{"formula": "OH-terminated a-SiO2, 4.1 OH/nm²", "case": "etch step (*O)2Si(OH)2 + HF(g) + H2O(g) → (*O)2SiF(OH) + H2O(g) + H2O(g) (HF replacing OH, with H2O as the proton's relay), at a site where one Si atom starts bonded to O at 1.60, O at 1.63, O at 1.64, O at 1.64 Å, 1.45 nm² cell", "xc": "ωB97M-V//r2SCAN+rVV10", "remark": "not checked against measurements; one patch of a glass that a learned potential made; one site of one small amorphous model; the surface is metastable, as it has a lower form", "total adsorption energy of both molecules before reaction, negative if bound [eV]": -1.28, "ΔEr from isolated reactants to desorbed products [eV]": -0.24, "lowest reaction energy found among the sites, separated reactants to separated products [eV]": -0.29, "reaction energy from the separated reactants to the adsorbed products, before desorption [eV]": -1.09, "E_des of both gaseous products [eV]": 0.85}
{"formula": "InGaZnO4 in the amorphous state", "case": "O atom (bonded to 2 In and 2 Ga; 3.67 Å from the defect) at an O vacancy holding one H (charge +1; as H on metal; the missing O was bonded to 3 In and 1 Zn; nearest metals Zn at 1.9 Å, In at 2.0 Å, In at 2.4 Å, In at 2.4 Å and Ga at 3.5 Å)", "xc": "DFT-r2SCAN", "remark": "such values missed their lab check; a learned potential made the glass", "¹⁷O quadrupolar coupling constant C_Q [MHz]": -2.02, "quadrupolar asymmetry": 0.41}
{"formula": "HfO2", "sg": "P2_1/c", "case": "baddeleyite structure, axes a < b < c, β = 100°, in shear on (110) along [001], other stresses relaxed", "xc": "DFT-r2SCAN", "remark": "past the peak, where the crystal may have given way", "relative volume change at 14% shear strain [%]": 1.0}
{"formula": "H adatom on the Ru(0001) surface with an initial CO areal density of 7.9 nm⁻²", "case": "1.02 nm² cell", "xc": "rev-vdW-DF2", "remark": "this method missed its lab check on clean surfaces", "E_form (ref. H2(g)) [eV]": -0.51, "ΔΔE_ads vs. clean surface (positive = weaker binding) [eV]": 0.10}